{"formula": "triclinic C18H15AgN4O4", "sg": "P-1", "xc": "r2SCAN+rVV10", "gap slope with pressure [meV/GPa]": -281, "computed gap slope with log volume [eV]": 3.37, "computed least direct gap slope with log volume [eV]": 3.12, "hydrostatic bulk modulus [GPa]": 12.0}
{"formula": "tetragonal Tb2Ti2O5S2", "sg": "I4/mmm", "xc": "r2SCAN meta-GGA", "mean electron effective mass [m_e]": 0.92}
{"formula": "orthorhombic AgTaO2(SeO3)", "sg": "Pbcm", "xc": "r2SCAN meta-GGA", "electron density of states mass [m_e]": 1.7, "effective density of conduction states at 300 K [per cm³]": 5.4e+19, "distance to the next conduction band [eV]": 0.00, "hole mass [m_e]": 4.7, "hole density of states mass [m_e]": 9.3, "effective density of valence states at 300 K [per cm³]": 7.1e+20}
{"formula": "orthorhombic AgCrSnSe4", "sg": "Imma", "xc": "r2SCAN meta-GGA", "nearest neighbours (Cr–Se) [Å]": 2.57, "nearest neighbours (Ag–Se) [Å]": 2.58, "nearest neighbours (Sn–Se) [Å]": 2.70}
{"formula": "orthorhombic Nb2Ni3Ru3", "sg": "Pmmm", "xc": "r2SCAN meta-GGA", "mean Bader charge (Nb) [e]": 1.32, "mean Bader charge (Ni) [e]": -0.33, "mean Bader charge (Ru) [e]": -0.54}
{"formula": "CH3ClN4O4", "sg": "P21/c", "xc": "r2SCAN + spin-orbit coupling", "valence spin splitting [meV]": 0.00, "valence spin splitting coefficient α [eV Å]": 0.00, "conduction spin splitting [meV]": 0.00, "conduction spin splitting coefficient α [eV Å]": 0.00}
{"formula": "monoclinic Zr2Ni3Zn9", "sg": "C2/c", "xc": "r2SCAN meta-GGA", "plasma frequency [eV]": 2.47, "rms Fermi velocity [×10⁵ m/s]": 2.93, "resistivity times mean free path [×10⁻¹⁶ Ω m²]": 26.1, "lowest plasma frequency [eV]": 2.22, "highest plasma frequency [eV]": 2.71, "resistivity times mean free path along best axis [×10⁻¹⁶ Ω m²]": 22.2}
{"formula": "orthorhombic Pd2BiTe", "sg": "Pbcm", "xc": "r2SCAN meta-GGA", "electrons per atom (filled shells, Pd 4d)": 9.3, "band centre from the Fermi level (filled shells, Pd 4d) [eV]": -3.09, "electrons per atom (filled shells, Bi 6s)": 1.8, "band centre from the Fermi level (filled shells, Bi 6s) [eV]": -11.01, "electrons per atom (filled shells, Bi 6p)": 3.1, "band centre from the Fermi level (filled shells, Bi 6p) [eV]": -3.27}
{"formula": "Ca3Au8Sn", "sg": "R3m", "xc": "r2SCAN meta-GGA", "electrons per atom (filled shells, Au 5d)": 9.8, "band centre from the Fermi level (filled shells, Au 5d) [eV]": -4.77, "electrons per atom (filled shells, Sn 5s)": 1.8, "band centre from the Fermi level (filled shells, Sn 5s) [eV]": -6.85, "electrons per atom (filled shells, Sn 5p)": 3.3, "band centre from the Fermi level (filled shells, Sn 5p) [eV]": -2.51}
{"formula": "orthorhombic CoZnGa", "sg": "Pmmm", "xc": "r2SCAN meta-GGA", "states at the Fermi level [per eV per atom]": 0.25}
{"formula": "hexagonal ScAgIn", "sg": "P63/mmc", "xc": "r2SCAN meta-GGA", "interband ε2 (0.5 eV)": 17, "interband ε2 (0.75 eV)": 6.1, "interband ε2 (1 eV)": 13, "interband ε2 (1.25 eV)": 17, "interband ε2 (1.5 eV)": 32, "interband ε2 (2 eV)": 12}
{"formula": "triclinic C14H12CoN8", "sg": "P-1", "xc": "r2SCAN+rVV10", "electrons per atom (filled shells, Co 3d)": 7.3, "band centre from the valence band top (filled shells, Co 3d) [eV]": -2.07, "electrons per atom (filled shells, C 2p)": 2.7, "band centre from the valence band top (filled shells, C 2p) [eV]": -5.79, "electrons per atom (filled shells, N 2p)": 3.3, "band centre from the valence band top (filled shells, N 2p) [eV]": -5.29}